Calculated properties

formula, symmetry, system, method, remark, result
W, Im-3m, "ordered alloy with Pt on 1 of 16 W sites, neutral W15Pt cell of symmetry Pm-3m", RPBE, -, mean lattice parameter ⟨a⟩ (host-cell basis) 3.196 Å
(010) surface of YF₃ with one extra YF₃ unit, -, "reaction Y(acac)2* + F* + Hacac(g) → Y(acac)3* + HF(g) at the added Y atom (originally bonded to 6 F), 1.66 nm^2 surface supercell", ωB97M-V//r2SCAN+rVV10, not checked against measurements, energy change on ligand uptake -0.01 eV
amorphous Ga-Zn-O with Ga:Zn = 1:1, -, "Zn atom (bonded to 5 O at 2.02 to 2.18 Å), no defects, quench #8", r2SCAN with semicore states, such values missed their lab check; a learned potential made the glass, zinc-67 quadrupolar coupling C_Q 16.2 MHz
the reaction CHCHCHC* → CCHCHC* + H* on Mo/Si-terminated tetragonal MoSi2(110), -, -, harmonic transition-state theory on optB88-vdW//rev-vdW-DF2, the same calculation in rev-vdW-DF2 missed its lab check on barriers, log10(kf/s⁻¹) at 200 °C 5.5; log10(kf/s⁻¹) at 300 °C 6.8; log10(kf/s⁻¹) at 400 °C 7.8; log10 of the reverse reaction rate per site in s⁻¹ at unit coverages and 300 °C 5.8
reaction of HfI₄ with H₂O₂ to form Hf(OOH)I₃ and HI in the gas phase, -, -, ωB97X-D3(BJ), -, "r(Hf–O) for the bond formed in the first product 1.99 Å; MBO(Hf–O) for the new bond in the first product 1.32; partial atomic charge (Hirshfeld) on Hf in product 1 0.48 e; d(H–I) of the new bond in the second product 1.61 Å; H-I Mayer BO (bond formed, product 2) 0.99"
GaSb (F-43m) with Si on 6.25% of the Ga sites (1.1×10²¹ cm⁻³), -, "periodic array of neutral dopants, at the undoped r2SCAN+rVV10 lattice, no spin-orbit coupling", DFT-r2SCAN, the same calculation in HSE06 missed its lab check, "Burstein–Moss shift ΔEBM (undoped host, rigid bands, same electron concentration) 0.712 eV; rigid-band conductivity effective mass of the pure host at the same free-electron density 0.204 m_0; unscreened plasma frequency ħω_p (rigid-band model of the undoped host, same electron density) 2.72 eV"
hafnon (hafnium silicate), -, "Y(Hf)-Ti(Hf) associate, charge 0, spin 1/2, about C1 symmetry, nucleus: Ti with 8 O at 1.96 to 2.57 Å, part of the defect, 2.18 Å from the atom with the most spin", DD-PBE0 on HSE06 geometries, transition-metal guests' couplings missed their lab check, isotropic hyperfine parameter a for ⁴⁷Ti 4.22 MHz; A_dip(⁴⁷Ti) (A∥ = A_iso + 2A_dip) 0.18 MHz
a-In–Ga–Zn–O with cation ratio In:Ga:Zn = 2:1:3, -, "36 Zn atoms, no defects, quench #6", r2SCAN with semicore states, such values missed their lab check; a learned potential made the glass, mean abs(C_Q) of Zn-67 over all sites 22.1 MHz; magnitude of the ⁶⁷Zn quadrupole coupling constant C_Q averaged over the 26 atoms with 4 O nearest neighbors 22.9 MHz; magnitude of the ⁶⁷Zn quadrupole coupling constant C_Q averaged over the 10 atoms with 5 O nearest neighbors 20.1 MHz
splitting of the Si–N linkage of Si(NH₂)₂(OH)-NH₂ (a molecular model of silicon nitride) by a pair of HF molecules in aqueous media, -, "microsolvated by 3 additional H2O, c(preassociated etchant) = 1 mol/L, associative path", DLPNO-CCSD(T)/CBS//B3LYP-D4 plus ωB97M-V/SMD solvation, this method missed its lab check, "reactant-complex free energy at 25 °C, referenced to the free reactants -6.7 kJ mol⁻¹; relative Gibbs energy of TS1 (Si-F formation, 25 °C, separated reactants taken as zero) 9.0 kJ mol⁻¹; relative free energy ΔG of the adduct IM1 at 25 °C (separated reactants taken as zero) -53.7 kJ mol⁻¹; Gibbs free energy of the second transition state (H transfer) relative to the separated reactants at 25 °C -45.9 kJ mol⁻¹; ΔG(separated reactants → adduct Int2) at 25 °C -101.0 kJ mol⁻¹; free energy at 25 °C of the third activated complex (cleavage of the Si-N bond) with the separated reactants taken as zero -49.0 kJ mol⁻¹"
Si–N bond cleavage by H₃PO₄ at SiF₂-NH in the SiF₂NH(SiH₂NH) ring (silicon nitride cluster model) in aqueous solution, -, "associative attack at 1 molar etchant, with 3 more water molecules included explicitly", ωB97M-V/C-PCM//B3LYP-D4, this method missed its lab check, "ΔG(TS4) vs. separated reactants (Si-O formation, 25 °C) -16.7 kJ mol⁻¹; ΔG_IM4 relative to the sum of the isolated reactants (adduct, T = 25 °C) -100.4 kJ mol⁻¹; Gibbs energy at 25 °C of the fifth transition state, in which the silicon–nitrogen bond breaks, measured from the separate reactants -88.4 kJ mol⁻¹; relative Gibbs energy of the post-reaction complex (25 °C, separated reactants as zero) -83.9 kJ mol⁻¹"
adsorbate-free Ta(110), -, "C atom (in C5H12AlO; bonded to 2 H and Al, and to 3 Ta of the surface) of reacted AlMe2(OiPr) (split into C5H12AlO (on Ta) and H (on Ta)), surface coverage 0.81 nm⁻²", RPBE ΔSCF on r2SCAN+rVV10 geometries, "its lab check passed, but had no case like this; other products may be lower", BE(C 1s) relative to the Fermi edge with single-line experimental calibration 283.43 eV
chlorine at the Σ27 (115)[11̄0] symmetric tilt grain boundary in fcc Cu, -, 1.0 solute atoms/nm², DFT-PBEsol, the same calculation in r2SCAN missed its lab check; may depend on the cell's size, "segregation energy at the most stable site, relative to the most stable site in bulk Cu (negative = bound) -0.45 eV"